{"compound": "Ba2Ga3InZn4", "space_group": "P-4m2", "method": "r2SCAN", "average atomic basin volume of barium from Bader analysis [Å3]": 26.5, "average atomic basin volume of zinc from Bader analysis [Å3]": 19.9, "average atomic basin volume of indium from Bader analysis [Å3]": 25.6, "average atomic basin volume of gallium from Bader analysis [Å3]": 23.1}
{"compound": "Cl8KSn2Ti", "space_group": "P2/m", "method": "r²SCAN+U+rVV10", "average atomic basin volume of potassium from Bader analysis [Å3]": 20.2, "average atomic basin volume of titanium from Bader analysis [Å3]": 9.7, "average atomic basin volume of tin from Bader analysis [Å3]": 23.0, "average atomic basin volume of chlorine from Bader analysis [Å3]": 32.5}
{"compound": "B3Mn5", "space_group": "I4/mcm", "method": "r2SCAN", "average atomic basin volume of manganese from Bader analysis [Å3]": 9.4, "average atomic basin volume of boron from Bader analysis [Å3]": 8.6}
{"compound": "BiF6Na2Rb", "space_group": "R3", "method": "r2SCAN", "average atomic basin volume of rubidium from Bader analysis [Å3]": 25.5, "average atomic basin volume of sodium from Bader analysis [Å3]": 8.1, "average atomic basin volume of bismuth from Bader analysis [Å3]": 20.3, "average atomic basin volume of fluorine from Bader analysis [Å3]": 16.9}
{"compound": "C4H8MnN2O6", "space_group": "C2/c", "method": "r²SCAN+U+rVV10", "average atomic basin volume of nitrogen from Bader analysis [Å3]": 17.5, "average atomic basin volume of hydrogen from Bader analysis [Å3]": 4.3, "average atomic basin volume of manganese from Bader analysis [Å3]": 10.1, "average atomic basin volume of carbon from Bader analysis [Å3]": 6.1, "average atomic basin volume of oxygen from Bader analysis [Å3]": 16.4}
{"compound": "CuSe2O5", "space_group": "C2/c", "method": "r²SCAN+rVV10", "average atomic basin volume of copper from Bader analysis [Å3]": 10.4, "average atomic basin volume of selenium from Bader analysis [Å3]": 14.5, "average atomic basin volume of oxygen from Bader analysis [Å3]": 13.8}
{"compound": "LaRh2Sb", "space_group": "Pnma", "method": "r2SCAN", "average atomic basin volume of lanthanum from Bader analysis [Å3]": 21.6, "average atomic basin volume of rhodium from Bader analysis [Å3]": 20.8, "average atomic basin volume of antimony from Bader analysis [Å3]": 21.2}
{"compound": "C6F4N3S2", "space_group": "C2/c", "method": "r²SCAN+rVV10", "average atomic basin volume of carbon from Bader analysis [Å3]": 7.1, "average atomic basin volume of nitrogen from Bader analysis [Å3]": 15.5, "average atomic basin volume of sulfur from Bader analysis [Å3]": 22.0, "average atomic basin volume of fluorine from Bader analysis [Å3]": 14.1}
{"compound": "MgS10Ti5", "space_group": "P-1", "method": "r2SCAN", "average atomic basin volume of magnesium from Bader analysis [Å3]": 5.7, "average atomic basin volume of titanium from Bader analysis [Å3]": 8.9, "average atomic basin volume of sulfur from Bader analysis [Å3]": 26.2}
{"compound": "AmB3O10Yb4", "space_group": "Cm", "method": "r2SCAN", "average atomic basin volume of ytterbium from Bader analysis [Å3]": 14.4, "average atomic basin volume of americium from Bader analysis [Å3]": 20.7, "average atomic basin volume of boron from Bader analysis [Å3]": 1.7, "average atomic basin volume of oxygen from Bader analysis [Å3]": 15.0}
{"compound": "CaMg2", "space_group": "I4/mmm", "method": "r2SCAN", "average atomic basin volume of calcium from Bader analysis [Å3]": 18.1, "average atomic basin volume of magnesium from Bader analysis [Å3]": 33.2}
{"compound": "BK2NaO3", "space_group": "C2", "method": "r2SCAN", "average atomic basin volume of potassium from Bader analysis [Å3]": 20.1, "average atomic basin volume of sodium from Bader analysis [Å3]": 8.8, "average atomic basin volume of boron from Bader analysis [Å3]": 1.8, "average atomic basin volume of oxygen from Bader analysis [Å3]": 19.0}
{"compound": "In2RuY4", "space_group": "C2/m", "method": "r2SCAN", "average atomic basin volume of yttrium from Bader analysis [Å3]": 18.9, "average atomic basin volume of ruthenium from Bader analysis [Å3]": 34.9, "average atomic basin volume of indium from Bader analysis [Å3]": 38.8}
{"compound": "Br4HK5", "space_group": "I4/mmm", "method": "r²SCAN+rVV10", "average atomic basin volume of potassium from Bader analysis [Å3]": 22.9, "average atomic basin volume of hydrogen from Bader analysis [Å3]": 30.9, "average atomic basin volume of bromine from Bader analysis [Å3]": 47.0}
{"compound": "DyN6Tb5", "space_group": "C2/m", "method": "r2SCAN", "average atomic basin volume of terbium from Bader analysis [Å3]": 14.5, "average atomic basin volume of dysprosium from Bader analysis [Å3]": 14.1, "average atomic basin volume of nitrogen from Bader analysis [Å3]": 15.4}
{"compound": "CoGa2Ti", "space_group": "Cmcm", "method": "r2SCAN", "average atomic basin volume of titanium from Bader analysis [Å3]": 10.9, "average atomic basin volume of cobalt from Bader analysis [Å3]": 14.5, "average atomic basin volume of gallium from Bader analysis [Å3]": 15.2}
{"compound": "H4N2NaRb", "space_group": "Pnma", "method": "r²SCAN+rVV10", "average atomic basin volume of rubidium from Bader analysis [Å3]": 26.0, "average atomic basin volume of sodium from Bader analysis [Å3]": 9.3, "average atomic basin volume of nitrogen from Bader analysis [Å3]": 20.3, "average atomic basin volume of hydrogen from Bader analysis [Å3]": 4.8}
{"compound": "AgGe2HfO7", "space_group": "C2", "method": "r2SCAN", "average atomic basin volume of silver from Bader analysis [Å3]": 16.5, "average atomic basin volume of hafnium from Bader analysis [Å3]": 10.1, "average atomic basin volume of germanium from Bader analysis [Å3]": 7.6, "average atomic basin volume of oxygen from Bader analysis [Å3]": 14.8}
{"compound": "Ba2GeSi3Zn4", "space_group": "P-4m2", "method": "r2SCAN", "average atomic basin volume of barium from Bader analysis [Å3]": 24.7, "average atomic basin volume of zinc from Bader analysis [Å3]": 16.4, "average atomic basin volume of germanium from Bader analysis [Å3]": 22.7, "average atomic basin volume of silicon from Bader analysis [Å3]": 23.4}
{"compound": "AsBaO6V", "space_group": "P21/c", "method": "r2SCAN", "average atomic basin volume of barium from Bader analysis [Å3]": 24.6, "average atomic basin volume of vanadium from Bader analysis [Å3]": 6.6, "average atomic basin volume of arsenic from Bader analysis [Å3]": 7.6, "average atomic basin volume of oxygen from Bader analysis [Å3]": 15.3}
{"compound": "Ba2CoO6Pd", "space_group": "C2/m", "method": "r²SCAN+U", "average atomic basin volume of barium from Bader analysis [Å3]": 22.0, "average atomic basin volume of cobalt from Bader analysis [Å3]": 7.0, "average atomic basin volume of palladium from Bader analysis [Å3]": 10.4, "average atomic basin volume of oxygen from Bader analysis [Å3]": 12.2}
{"compound": "AsBe2Ge2P3", "space_group": "C2", "method": "r2SCAN", "average atomic basin volume of beryllium from Bader analysis [Å3]": 2.4, "average atomic basin volume of germanium from Bader analysis [Å3]": 16.7, "average atomic basin volume of arsenic from Bader analysis [Å3]": 27.4, "average atomic basin volume of phosphorus from Bader analysis [Å3]": 26.2}
{"compound": "CsGeKSSe2", "space_group": "C2/m", "method": "r²SCAN+rVV10", "average atomic basin volume of cesium from Bader analysis [Å3]": 38.4, "average atomic basin volume of potassium from Bader analysis [Å3]": 22.7, "average atomic basin volume of germanium from Bader analysis [Å3]": 15.2, "average atomic basin volume of selenium from Bader analysis [Å3]": 40.2, "average atomic basin volume of sulfur from Bader analysis [Å3]": 37.5}
{"compound": "InPd12Zn3", "space_group": "P4/mmm", "method": "r2SCAN", "average atomic basin volume of palladium from Bader analysis [Å3]": 15.8, "average atomic basin volume of zinc from Bader analysis [Å3]": 11.2, "average atomic basin volume of indium from Bader analysis [Å3]": 14.4}